{"formula": "LaBiAl2O6", "sg": "R32", "xc": "RPBE", "ΔHf [eV per atom]": -2.54}
{"formula": "tetragonal GeSi₅N₈", "sg": "I4̄", "xc": "PET-MAD-S 1.6 (machine-learned potential)", "volume per atom [Å^3/atom]": 9.8}
{"formula": "rhombohedral RuLaBa₂Se₆", "sg": "R3̄", "case": "at 1.5 GPa", "xc": "GGA-PBEsol", "remark": "doubtful: differences from other cells or methods may come from unequal k-meshes, smearings or other settings", "maximum local spin moment [Bohr magnetons]": 1.188}
{"formula": "B2 AuMg", "sg": "Pm-3m", "xc": "PET-OMat-S (machine-learned potential)", "G_Hill [GPa]": 32.51, "Young's modulus (Voigt–Reuss–Hill average) [GPa]": 85.96, "elastic stiffness c11 [GPa]": 104.8, "elastic stiffness c12 [GPa]": 68.50, "elastic stiffness c44 [GPa]": 48.00, "Poisson's ratio (Voigt–Reuss–Hill average)": 0.322}
{"formula": "L10 InMg", "case": "+2% biaxial strain in the (110) plane", "xc": "GGA-PBE", "lattice strain perpendicular to the (110) planes [%]": -1.107}
{"formula": "double perovskite FeCrLa₂O₆", "sg": "R3̄", "xc": "WC", "remark": "not the ground state", "N(E) within ~0.2 eV of EF [states/eV per atom]": 0.580, "DOS spin polarization near EF [%]": 12.28, "maximum local spin moment [Bohr magnetons]": 3.663}
{"formula": "trigonal Al₂CdSiO₆", "sg": "P3̄m1", "xc": "PBE+D3(BJ)", "hole effective mass (harmonic mean over directions) [m_0]": 1.337}
{"formula": "Ti3TaCo8", "sg": "R3m", "xc": "PET-OMat-S (machine-learned potential)", "ΔHf [eV per atom]": -0.29}
{"formula": "trigonal Ga₂NAs", "sg": "P3m1", "xc": "revPBE+D3(BJ)", "ΔHf [eV per atom]": -0.04}
{"formula": "monoclinic InZn", "sg": "C2/m", "xc": "GGA-PBE", "volume per atom [Å^3/atom]": 21.6}
{"formula": "Ta3NbO10", "sg": "Pm", "case": "at 10 GPa", "xc": "GGA-PBE", "hole effective mass (harmonic mean over directions) [m_0]": 1.827}
{"formula": "GaIn₃Se₃S", "case": "isolated sheet, +1.5% biaxial strain in its plane", "xc": "GGA-PBE", "calculated minimum direct energy gap [eV]": 1.584}
{"formula": "ReMoS₄", "case": "isolated sheet, +1% biaxial strain in its plane", "xc": "LDA", "work function Φ [eV]": 4.70}
{"formula": "orthorhombic AgMo", "sg": "Cmmm", "case": "+1% uniaxial strain along [001]", "xc": "LDA", "calculated E_gap [eV]": 0.00}
{"formula": "monoclinic CoIrSi₂", "sg": "P2₁", "case": "+2.4% uniaxial strain along [001]", "xc": "MACE-MPA-0 (machine-learned potential)", "E_strained − E_unstrained [meV atom⁻¹]": 3.904, "uniaxial stress σ (positive in tension) [GPa]": 4.160}
{"formula": "orthorhombic Li₈S", "sg": "Immm", "xc": "GGA-PBEsol", "volume per atom [Å^3/atom]": 20.5}
{"formula": "trigonal Zn₃MgO₄", "sg": "P3m1", "case": "at 6 GPa", "xc": "GGA-PBEsol", "unit-cell parameter a [Å]": 3.211, "unit cell dimension c [Å]": 20.43, "density [g/cm³]": 5.178, "mean nearest-neighbour distance [Å]": 1.947, "shortest Mg–neighbor distance in the first coordination shell [Å]": 1.933, "distance from Mg to its farthest first-shell neighbor [Å]": 1.955}
{"formula": "TlIn2", "sg": "P6/mmm", "xc": "r²SCAN", "remark": "doubtful: differences from other cells or methods may come from unequal k-meshes, smearings or other settings; without LO-TO splitting", "highest phonon wavenumber at q = 0 (without LO–TO splitting) [cm⁻¹]": 102}
{"formula": "cubic yttrium monobismuthide (YBi)", "sg": "Fm3̄m", "case": "on the lattice of YSb", "xc": "GGA-PBEsol", "elastic stiffness c44 [GPa]": 19.24, "Poisson's ratio (Voigt–Reuss–Hill average)": 0.292, "longitudinal wave velocity of the polycrystalline aggregate [km s⁻¹]": 3.799, "transverse wave speed cT in a polycrystalline solid [km s⁻¹]": 2.058, "Debye temperature ΘD from the average sound velocity [K]": 223.6}
{"formula": "Au2S", "sg": "Pn-3m", "case": "at 3 GPa", "xc": "HSE", "calculated minimum direct energy gap [eV]": 2.755}
{"formula": "Sn5ZnO6", "sg": "Pmm2", "xc": "r2SCAN+D3(BJ)", "remark": "doubtful: the gap is so narrow that the bands may be inverted", "hole effective mass (harmonic mean over directions) [m_0]": 0.764}
{"formula": "Bi2Te3", "case": "sheet", "xc": "BLYP", "VBM depth below vacuum [eV]": 5.32}
{"formula": "orthorhombic ZrTeO₄F₂", "sg": "Pmmm", "case": "on the lattice of ZrWO4F2", "xc": "GGA-PBE", "N(E) within ~0.2 eV of EF [states/eV per atom]": 0.182}
{"formula": "marcasite-type RuAs2", "sg": "Pnnm", "case": "+0.8% biaxial strain in the (001) plane", "xc": "MACE-MPA-0 (machine-learned potential)", "E_strained − E_unstrained [meV atom⁻¹]": 2.765, "average in-plane stress (tensile positive) [GPa]": 3.160}